DFT results

* Cd2Sc2InGaO8 in C2/m: rev-vdW-DF2 (remark: doubtful) orientationally averaged effective hole mass (harmonic average) 1.608 m_e